Computed values

bismuth selenobromide (P6$_3$mc, hexagonal) was studied in r²SCAN+rVV10, where its hole effective mass m$_h$* in the (001) plane equals 1.2 m0 and its c-axis hole effective mass equals 0.93 m0.
Within r²SCAN+rVV10, FrCuPuS$_3$ (Cmcm, orthorhombic) is found to have a c-axis hole effective mass of 0.97 m0, a hole effective mass along the a axis of 5.4 m0 and a hole effective mass along the b axis of 28 m0.
Within r²SCAN+rVV10, Rb$_3$TaTeSe$_3$ (R3m, rhombohedral) is found to have a hole effective mass m$_h$* in the (001) plane of 2.2 m0 and a c-axis hole effective mass of 2.1 m0.
KTl$_3$Zn$_2$F$_8$ (P$\bar{3}$m1, trigonal) was studied in r2SCAN, where its hole effective mass m$_h$* in the (001) plane equals 14 m0 and its c-axis hole effective mass equals 33 m0.
Within r²SCAN+rVV10, Cs$_2$MgBr$_4$ (P2$_1$/m, monoclinic) is found to have a hole effective mass along the b axis of 0.54 m0.
Within r²SCAN+rVV10, K$_2$AgCl$_4$ (P4/mmm, tetragonal) is found to have a hole effective mass m$_h$* in the (001) plane of 2.9 m0.
Within r2SCAN, SiO2 (P212121) is found to have a hole effective mass along the b axis of 2.4 m0, a c-axis hole effective mass of 11 m0 and a hole effective mass along the a axis of 25 m0.
Ag$_3$In$_3$SnS$_8$ (R$\bar{3}$m, rhombohedral) was studied in r2SCAN, where its hole effective mass m$_h$* in the (001) plane equals 0.81 m0 and its c-axis hole effective mass equals 0.48 m0.
Ba$_4$Fe$_2$S$_4$I$_5$ (I4/m, tetragonal) was studied in r²SCAN+rVV10, where its hole effective mass m$_h$* in the (001) plane equals 19 m0 and its c-axis hole effective mass equals 9.3 m0.
BaAl2TeO6 (C2/c) was studied in r2SCAN, where its hole mass 15° off the ab-plane normal equals 4.7 m0, its hole effective mass along the b axis equals 6.8 m0 and its hole effective mass m$_h$* at 15° from [100] equals 9.8 m0.
Within r²SCAN+rVV10, TiS2 (R-3m) is found to have a hole effective mass m$_h$* in the (001) plane of 0.18 m0 and a c-axis hole effective mass of 5.0 m0.
Within r²SCAN+rVV10, Li$_8$NpTe$_6$ (R$\bar{3}$, rhombohedral) is found to have a hole effective mass m$_h$* in the (001) plane of 3.3 m0 and a c-axis hole effective mass of 2.4 m0.
H2TeO4 (P21/c) was studied in r²SCAN+rVV10, where its hole effective mass along the b axis equals 1.9 m0, its valence-band hole effective mass at an angle of 10° to the reciprocal axis a* equals 2.3 m0 and its valence-band hole effective mass at an angle of 10° to c equals 4.5 m0.
Within r2SCAN, CsKGeF$_6$ (P312, trigonal) is found to have a c-axis hole effective mass of 42 m0.
Within r2SCAN, chalcopyrite copper gallium diselenide (I$\bar{4}$2d, tetragonal) is found to have a hole effective mass m$_h$* in the (001) plane of 0.74 m0 and a c-axis hole effective mass of 0.49 m0. Measurements on it find a hole mass of 1.2 m_e.
sodium orthotitanate (P$\bar{1}$, triclinic) was studied in r2SCAN, where its valence-band hole effective mass at an angle of 21° to the reciprocal axis a* equals 16 m0, its hole eff. mass (21° from [011]) equals 23 m0 and its hole eff. mass (14° from [11$\bar{1}$]) equals 26 m0.
Rb$_2$K$_2$IrO$_4$ (C2/m, monoclinic) was studied in r2SCAN, where its hole effective mass m$_h$* at 2° from [100] equals 20 m0 and its hole effective mass along the b axis equals 33 m0.
Within r2SCAN, aluminum vanadate (I$\bar{4}$, tetragonal) is found to have a hole effective mass m$_h$* in the (001) plane of 2.4 m0 and a c-axis hole effective mass of 2.8 m0.
Within r2SCAN, FrTaTeO$_6$ (P312, trigonal) is found to have a hole effective mass m$_h$* in the (001) plane of 3.8 m0 and a c-axis hole effective mass of 1.1 m0.
Within r²SCAN+rVV10, RbCmTe$_4$ (P4/nbm, tetragonal) is found to have a hole effective mass m$_h$* in the (001) plane of 0.37 m0.
Within r²SCAN+U+rVV10, MnBr$_2$Cl$_2$ (C2/c, monoclinic) is found to have a [101] hole mass of 0.040 m0, a hole effective mass along the b axis of 9.8 m0 and a valence-band hole effective mass at an angle of 23° to c of 27 m0.
SrYAgTe3 (P21/m) was studied in r²SCAN+rVV10, where its hole effective mass along the b axis equals 0.24 m0, its valence-band hole effective mass at an angle of 16° to the reciprocal axis a* equals 1.3 m0 and its valence-band hole effective mass at an angle of 16° to c equals 4.5 m0.
Within r2SCAN, aluminum arsenate (I$\bar{4}$, tetragonal) is found to have a hole effective mass m$_h$* in the (001) plane of 14 m0 and a c-axis hole effective mass of 20 m0.
Cs$_2$PbI$_2$Br$_2$ (I4/mmm, tetragonal) was studied in r²SCAN+rVV10, where its hole effective mass m$_h$* in the (001) plane equals 0.26 m0.